According to DFT (r2SCAN), C16 NiZr<sub>2</sub> (321) (treated as non-magnetic) has a surface energy of 1.99 J/m².
At the DFT (r2SCAN) level, TlSc<sub>2</sub>P (10-17) [R-3m, #166] shows a surface energy of 1.08 J/m².
At the DFT (r2SCAN) level, CaGaO<sub>4</sub>B (010) [Ccc2, #37] shows a surface energy of 0.42 J/m².
At the DFT (r2SCAN) level, the (211) surface of Ba4SiP4 [P-43n] shows a surface energy of 0.72 J/m².
At the DFT (r2SCAN) level, the (131) surface of Ti4Ta2C5 [C2/m] shows a surface energy of 2.12 J/m².
According to DFT (r2SCAN), GaInZn<sub>2</sub>O<sub>5</sub> (11-20) [P6<sub>3</sub>/mmc, #194] has a surface energy of 1.23 J/m².
According to DFT (r2SCAN), C15 Mg<sub>2</sub>La (111) has a surface energy of 0.90 J/m².
According to DFT (r2SCAN), Al<sub>5</sub>W (11-20) [P6<sub>3</sub>22, #182] has a surface energy of 1.61 J/m².